Simulation summary

formula, system, theory, remark, minimum energy thermochemically required for the reaction at 0 K [eV]
gas-phase dissociative ionization e⁻ + CuCp(N2) → Cu(N2)⁺ + Cp + 2 e⁻, -, PBE0-D3(BJ)//ωB97X-D3(BJ), not checked against measurements, 10.19
the gas-phase ion-pair formation e⁻ + NiHI → NiI⁺ + H⁻ + e⁻, -, B2GP-PLYP-D3(BJ)//ωB97X-D3(BJ), not checked against measurements; a ground state's spin is unsure; an electronic state is unsure, 10.38
the gas-phase ion-pair formation e⁻ + YI3 → YI2⁺ + I⁻ + e⁻, -, CCSD(T)//ωB97X-D3(BJ), not checked against measurements, 7.43
the gas-phase dissociative electron attachment e⁻ + GeMe2(vinyl) → GeMe2 + C2H3⁻, -, r2SCAN-D4//ωB97X-D3(BJ), not checked against measurements; a structure keeps a stray imaginary mode, 2.02
gas-phase ion-pair formation e⁻ + ZrCl4(NMe3) → ZrCl3(NMe3)⁺ + Cl⁻ + e⁻, -, PBE0-D3(BJ)//ωB97X-D3(BJ), not checked against measurements, 6.85
electron-impact ion-pair formation from gas-phase SiH₂FI giving SiHFI⁺ and H⁻, -, PBE0-D3(BJ)//ωB97X-D3(BJ), not checked against measurements, 10.91
dissociative electron attachment to gas-phase VOBr yielding Br⁻ and VO, -, B2GP-PLYP-D3(BJ)//ωB97X-D3(BJ), not checked against measurements, 0.61
electron-impact ion-pair formation from gas-phase ZrHF₃ giving ZrHF₂⁺ and F⁻, -, r2SCAN-D4//ωB97X-D3(BJ), not checked against measurements, 11.22
the gas-phase ion-pair formation e⁻ + GaMe2(AsH3) → GaMe2⁻ + AsH3⁺ + e⁻, -, CCSD(T)//ωB97X-D3(BJ), not checked against measurements, 8.85
the gas-phase dissociative ionization e⁻ + GaCpCl2 → GaCl2⁺ + Cp + 2 e⁻, -, ωB97M-V//ωB97X-D3(BJ), not checked against measurements, 10.71
gas-phase dissociative electron attachment e⁻ + AcOMe → CH3C(O)OCH2 + H⁻, parent molecule: methyl acetate, CCSD(T)//ωB97X-D3(BJ), not checked against measurements; a structure keeps a stray imaginary mode, 3.49
electron-impact ion-pair formation from gas-phase Si(O)HBr giving SiOBr⁺ and H⁻, -, CCSD(T)//ωB97X-D3(BJ), not checked against measurements, 11.78
gas-phase dissociative electron attachment e⁻ + GeMe2(NMe2) → GeMe2⁻ + NMe2, -, r2SCAN-D4//ωB97X-D3(BJ), not checked against measurements, 1.34
NH₂⁻ + W DEA channel of gaseous W(NH₂), -, PBE0-D3(BJ)//ωB97X-D3(BJ), "not checked against measurements; includes a large, rough spin-orbit shift; a ground state's spin is unsure", 2.92
gas-phase dissociative attachment (e + AsH(SiH₃) → SiH₃ + AsH⁻), -, CCSD(T)//ωB97X-D3(BJ), not checked against measurements, 1.48
electron-impact ion-pair formation from gas-phase AlH₂(OH₂) giving AlH(OH₂)⁺ and H⁻, -, ωB97M-V//ωB97X-D3(BJ), not checked against measurements, 8.26